First-principles data

With PBEsol+U, we obtain for SrCaRu2O6 (space group Fm-3m) a total magnetic moment per atom of 0.35 μB per atom.
With PBE, we obtain for Mn3GaN (space group Pm-3m) ((001)-plane biaxial strain: +1%) a total magnetic moment per atom of 0.60 μB per atom.
With PBEsol, we obtain for Fe2PtNi9 (space group P4/mmm) ((100)-plane biaxial strain: +4.5%) a total magnetic moment per atom of 0.94 μB per atom.
Calculations on MnNiCl4 (space group Cmmm) (under +0.75% shear between [001] and [010]) with PBEsol+U yield a total magnetic moment per atom of 0.50 μB per atom.
With r2SCAN, we obtain for Ag2MnCrF7 (space group Imma) a total magnetic moment per atom of 0.73 μB per atom.
Calculations on CdMn2ZnTe4 (space group R3m) (+0.8% uniaxial strain along [11-20]) with PBE yield a total magnetic moment per atom of 1.25 μB per atom.
With LDA, we obtain for Hf2TiMoSi2 (space group P21/m) ((010)-plane biaxial strain: +2.4%) a total magnetic moment per atom of 0.00 μB per atom.
With LDA+U, we obtain for CrFeO3 (space group R3c) a total magnetic moment per atom of 0.00 μB per atom.